DFT results

the gas-phase dissociative electron attachment e⁻ + SH(NEtMe) → S(NEtMe) + H⁻; B2GP-PLYP-D3(BJ)//ωB97X-D3(BJ) (remark: not checked against measurements); Eth (thermochemical, 0 K) 2.29 eV
In-Ga-Zn oxide (amorphous, 2:1:2 metal atomic ratio), O atom (of a hydroxyl; neighbours Zn at 1.94 Å (which has 4 O), In at 2.06 Å (5 O); H at 0.979 Å; 0.98 Å from the defect) at interstitial H (charge +1; as a hydroxyl; nearest metals Zn at 2.5 Å, Zn at 2.5 Å, Zn at 2.5 Å, In at 2.6 Å and In at 2.7 Å); r2SCAN (remark: not checked against measurements; a learned potential made the glass; the structure isn't a minimum in HSE06; without the cell's charged background, about 0.2 eV higher per unit of positive charge; with the core hole its sign may differ); initial-state chemical shift of the O 1s binding energy from its mean in the defect-free film 0.11 eV; defect-induced initial-state shift in the O 1s binding energy of the same atom 0.15 eV
trigonal yttrium oxide fluoride, arsenic atom occupying an yttrium lattice site; r2SCAN; As–O nearest-neighbour bond length for charge +2 1.70 Å; magnitude of the As displacement from its lattice site for defect charge +2 0.67 Å; As–O nearest-neighbour bond length for charge 0 1.84 Å; magnitude of the As displacement from its lattice site for defect charge 0 0.37 Å; As–O nearest-neighbour bond length for charge -2 1.92 Å; magnitude of the As displacement from its lattice site for defect charge -2 0.93 Å
Hf0.25Zr0.75O2 in the polar orthorhombic Pca2_1 phase, stress-free, one quasi-random Zr24Hf8O64 cell; r2SCAN+rVV10; density (ρ) 7.148 g/cm³; effective frequency of the polar phonons 309 cm^-1
the gas-phase dissociative ionization e⁻ + ZnMe(iBu) → Zn(iBu) + CH3⁺ + 2 e⁻; PBE0-D3(BJ)//ωB97X-D3(BJ) (remark: not checked against measurements); Eth (thermochemical, 0 K) 12.98 eV
gaseous Ni(OH)2, name: dihydroxonickel; ωB97X-D3(BJ); net Hirshfeld charge on the Ni atom 0.48 e; charge on each hydroxyl ligand (Hirshfeld) -0.24 e; Hirshfeld spin population on the Ni atom 1.64; spin population on each coordinated hydroxide from Hirshfeld analysis 0.18
(111) slab in vacuum with 5 cation layers cleaved from bulk cubic ZrO2 (space group P-43m), with 1 HF taken up on each face per 45 Å² cell; one-shot HSE06 on r2SCAN+rVV10 orbitals and geometries (remark: not checked against measurements; the film left that phase as it relaxed, and what it became depends on the search; sensitive to the arrangement of H; the k-mesh can miss a band edge); VBM depth below the mean vacuum level of the two faces 8.36 eV; χ (mean of both faces) 2.62 eV; calculated band gap Eg (counting any surface states) 5.75 eV
monoclinic hafnium(IV) oxide, sulfur atom occupying an oxygen lattice site, on the O site with 3 Hf neighbours at a mean 2.08 Å, net spin 0 μB at charge +4 and 1 μB at charge +3, in a metastable form at charge +3; HSE06 (remark: it has rearranged away from the named sites; the same atoms are lower as another defect; one charge is never the lowest (negative U); the host also self-traps holes; such energies were too low in their lab check); vertical optical ionization energy, hole to the valence band, initial charge state +4 3.92 eV
α-cristobalite SiO2(101) with 4.9 single silanols per nm², Mg atom (bonded to 10 C, and to O of the surface) of intact adsorbed Mg(EtCp)2, coverage 0.61 per nm²; HSE06 ΔSCF on r2SCAN+rVV10 geometries (remark: its lab check passed, but had no case like this; its calibration, in a metal, may not carry over); binding energy Eb of the magnesium 2p3/2 level with respect to the vacuum level of the surface without adsorbates (calibrated to one measured line) 56.09 eV
single O atom adsorbed on Cu(100); r2SCAN+rVV10 (remark: not checked against measurements); adsorption energy relative to the free atom (negative = bound) -5.137 eV
gas-phase reaction Zr(MeCp)2Me(OMe) + HF → Zr(MeCp)2F(OMe) + CH4; r2SCAN-D4//PBE0-D3(BJ) (remark: not checked against measurements; the reactants first form a complex; the barrier from the reactants' complex may be much higher); one-step enthalpic barrier at 298 K, measured from the isolated reactants -16.5 kJ/mol
SiBrCH3(ads) → SiCH3(ads) + Br(ads) on Si-terminated tetragonal MoSi2(112); RPBE//rev-vdW-DF2 (remark: not checked against measurements; the surface itself rearranges); surface reaction energy ΔE, each adsorbate in its own cell -0.42 eV
Al(111) with 0.9 Br per nm² on its terrace, etch step *Al + *Br → AlBr(g) (the Al is an adatom, and takes Br from the terrace), 1.10 nm² cell; RPBE//r2SCAN+rVV10 (remark: not checked against measurements); reaction energy including product desorption 0.48 eV; reaction energy with the products still adsorbed -0.28 eV; product desorption energy 0.76 eV; energy of reaction forming the adsorbed product, lowest-energy structure found -0.67 eV; energy cost of releasing the gaseous product from its lowest adsorbed form found 1.16 eV
YAl3N4 (yttrium aluminum nitride) in Cm, #8, titanium atom occupying an yttrium lattice site, an ordered alloy; HSE06; Ti–N nearest-neighbour bond length for charge +1 1.86 Å; magnitude of the Ti displacement from its lattice site for defect charge +1 0.02 Å; Ti–N nearest-neighbour bond length for charge 0 1.96 Å; magnitude of the Ti displacement from its lattice site for defect charge 0 0.01 Å
a-InGaZnO4 obtained at a quenching rate of 3 K ps⁻¹, Zn atom (neighbours O at 1.94, 1.96 and 2.07 Å; H at 1.62 Å; nearest metal Zn at 2.67 Å; 1.62 Å from the defect) at interstitial H (charge -1; as H on metal; nearest metals Zn at 1.6 Å, Zn at 1.7 Å, Ga at 2.7 Å, In at 2.9 Å and In at 3.3 Å); LAK on r2SCAN geometries (remark: such values missed their lab check; a learned potential made the glass; usually not the lowest form at this charge); QCC C_Q for Zn-67 27.3 MHz; EFG tensor asymmetry 0.81
gas-phase dissociative electron attachment e⁻ + SiMe3(vinyl) → SiMe3 + C2H3⁻; B2GP-PLYP-D3(BJ)//ωB97X-D3(BJ) (remark: not checked against measurements); Eth (thermochemical, 0 K) 3.66 eV